With DFT-r2SCAN, we obtain for the 12 O atoms (those within 4 Å of the defect) at an O vacancy (charge 0; the missing O was bonded to 1 Ga and 3 Zn; nearest metals Zn at 1.6 Å, Ga at 1.6 Å, Zn at 1.8 Å, Ga at 3.0 Å and Zn at 3.0 Å) in amorphous ternary oxide containing gallium and zinc in a mole ratio of 1 to 1 (remark: not checked against measurements; a learned potential made the glass) a mean initial-state O 1s binding-energy shift (relative to the same atoms without the defect) of -0.08 eV.